First-principles data

Crystal  Case  Method  Electrical resistivity due to phonon scattering at 77 K in the Ziman approximation, using r2SCAN with any correction for spin-orbit interaction [micro-ohm cm]
Zr2PbC MAX phase  spin-orbit: if heavy  the Boltzmann equation for a metal (r2SCAN, scaled by Ziman's formula, with PBEsol's spin-orbit correction)  3.44